Computed values

Compound  System  Functional  Remark  Result
freestanding (100)-oriented tetragonal ZrO2 (P42/nmc) thin film with a thickness of 8 cation layers  indices referred to a 3.6 × 3.6 × 5.2 Å cell, 1 O adsorbed as peroxide per 37 Å² surface cell on each side  HSE06 on r2SCAN+rVV10 geometries  not checked against measurements; it may have no barrier to the lower form; only metastable; the k-mesh can miss a band edge  ionisation energy (mean of both faces) 7.05 eV; mean electron affinity of the two faces 2.22 eV; theoretical VBM–CBM gap (counting any surface states) 4.84 eV
freestanding (100)-oriented tetragonal Hf0.5Zr0.5O2 (P42/nmc) thin film with a thickness of 16 cation layers  indices based on a 3.6 × 3.6 × 5.2 Å unit cell, layered Hf/Zr ordering, bare surfaces  one-shot HSE06 on r2SCAN+rVV10 orbitals and geometries  this method missed its lab check; the k-mesh can miss a band edge  depth of the bulk valence band maximum below the average of the two surface vacuum levels 6.90 eV
slab model of the orthorhombic Pca21 HfO2 (110) surface (free-standing, 7 cation layers)  polar axis: c, adsorbates: none  one-shot HSE06 on r2SCAN+rVV10 orbitals and geometries  this method missed its lab check; the k-mesh can miss a band edge  bulk-referenced ionization potential on the side with the higher vacuum level 7.12 eV; E_vac − E_VBM(bulk) on the side with the lower vacuum level 7.00 eV